Simulation summary

diamond cubic Si in Fd-3m, No. 227, Al_Si–Au_Si, lowest-energy configuration for each charge state; DD-r2SCAN; relaxation volume for q = +1, E_F at the VBM 7.5 Å³; relaxation volume ΔV_rel of the +1 charge state, Fermi energy at the conduction band edge 4.8 Å³; lower bound over defect orientations of the formation energy change per unit tensile biaxial strain in the (001) plane, charge +1, Fermi level at VBM -94 meV/%; max. slope of formation energy vs. (001) biaxial tensile strain across orientational variants of the defect, q = +1, E_F = VBM -41 meV/%; strain sensitivity of the defect formation energy under [110] uniaxial tensile stress, signed minimum over orientations (q = +1, Fermi level at VBM) -100 meV/%; max ∂E_form/∂ε for [110] uniaxial stress, tension positive, maximum taken over orientations, charge state q = +1, ε_F = VBM 11 meV/%
sphalerite-type CdTe, Ge_Cd, lowest-energy configuration for each charge state; DD-r2SCAN (remark: not checked against measurements); relaxation volume in charge state 0 7.1 Å³; slope of the defect formation energy versus biaxial strain in the (001) plane (tensile positive) for charge state 0 -12 meV/%; strain derivative of the defect formation energy under uniaxial tension along [110], charge state 0 -6 meV/%
zircon-type HfSiO4, La_Hf–V_O, lowest-energy configuration for each charge state; r2SCAN (remark: not checked against measurements); relaxation volume for q = +1, E_F at the VBM 13.5 Å³; relaxation volume ΔV_rel of the +1 charge state, Fermi energy at the conduction band edge 17.5 Å³; rate of change of the formation energy with equibiaxial tensile strain in (001), charge +1, Fermi level at the top of the valence band -190 meV/%; strain sensitivity of the defect formation energy under [100] uniaxial tensile stress, signed minimum over orientations (q = +1, Fermi level at VBM) -97 meV/%; max ∂E_form/∂ε for [100] uniaxial stress, tension positive, maximum taken over orientations, charge state q = +1, ε_F = VBM -83 meV/%
alpha-quartz SiO2 in P3221, C on O's site next to Mg on Si's site, in its lowest form at each charge; HSE06 (remark: depends on the cell's size; not checked against measurements); relaxation volume for q = -1, E_F at the VBM -1.8 Å³; relaxation volume ΔV_rel of the -1 charge state, Fermi energy at the conduction band edge -18.7 Å³
TiAl in P4/mmm, Ar migration by the interstitial mechanism, at the highest saddle for diffusion in three dimensions, Ar next to 3 Ti and 3 Al, host Al displaced off the lattice sites; r2SCAN (remark: run without spin, though r2SCAN would give the crystal moments; rough, from a coarse k-mesh); Ω_rel 28.0 Å³
fcc Co, Cd_Co; PBEsol (remark: the same calculation in RPBE missed its lab check); Ω_rel 7.7 Å³; strain derivative of the formation energy under tensile biaxial strain in the (111) plane -167 meV/%; formation energy change per unit tensile strain under [100] uniaxial stress -31 meV/%
zinc-blende ZnS in F-43m, Al on Zn's site next to Al on Zn's site, in its lowest form at each charge; HSE06 (remark: not checked against measurements); relaxation volume in charge state 0 0.8 Å³; minimum dE_f/dε over defect orientations for biaxial tensile strain in the (001) plane, charge state 0 -15 meV/%; largest (most positive or least negative) strain derivative of the formation energy among defect orientations, (001) biaxial tension, q = 0 21 meV/%; dE_f/dε for uniaxial stress ∥ [110] (ε > 0 in tension, q = 0, min. over orientations) -17 meV/%; dE_f/dε for uniaxial stress ∥ [110] (ε > 0 in tension, q = 0, max. over orientations) 22 meV/%
zinc-blende GaAs in F-43m, No. 216, N_i, most stable configuration on the diffusion path; r2SCAN (remark: this method missed its lab check); relaxation volume for q = -1, E_F at the VBM 11.0 Å³; relaxation volume ΔV_rel of the -1 charge state, Fermi energy at the conduction band edge -6.8 Å³
4H-SiC in P63mc, Be on Si's site next to vanadium (V, which isn't a vacancy) on Si's site, in its lowest form at each charge; HSE06 (remark: not checked against measurements); relaxation volume in charge state 0 1.3 Å³; slope of the defect formation energy versus biaxial strain in the (001) plane (tensile positive) for charge state 0 -60 meV/%; dE_f/dε for uniaxial stress ∥ [100] (ε > 0 in tension, q = 0, min. over orientations) -35 meV/%; dE_f/dε for uniaxial stress ∥ [100] (ε > 0 in tension, q = 0, max. over orientations) -13 meV/%
β-Ga2O3 in C2/m, No. 12, Cd_Ga, lowest-energy configuration for each charge state; HSE06 (remark: not checked against measurements); relaxation volume for q = -1, E_F at the VBM 11.7 Å³; relaxation volume ΔV_rel of the -1 charge state, Fermi energy at the conduction band edge 4.3 Å³; rate of change of the formation energy with equibiaxial tensile strain in (001), charge -1, Fermi level at the top of the valence band -207 meV/%; linear coefficient of E_f(ε) for uniaxial stress in the [100] direction, ε > 0 in tension, charge state -1, ε_F at the VBM -44 meV/%
zinc-blende AlAs in F-43m, Be on Al's site next to Be on Al's site, in its lowest form at each charge; r2SCAN (remark: the pair may not be bound; not checked against measurements); relaxation volume for q = -2, E_F at the VBM -20.3 Å³; relaxation volume ΔV_rel of the -2 charge state, Fermi energy at the conduction band edge -14.0 Å³; rate of change of the formation energy with equibiaxial tensile strain in (001), charge -2, Fermi level at the top of the valence band 101 meV/%; linear coefficient of E_f(ε) for uniaxial stress in the [110] direction, ε > 0 in tension, charge state -2, ε_F at the VBM 50 meV/%
Pd2Si in P-62m, B trapped at a vacancy of Pd, the lowest of the inequivalent Pd sites, B next to 2 Si and 4 Pd; r2SCAN (remark: rough, from a coarse k-mesh); Ω_rel 3.0 Å³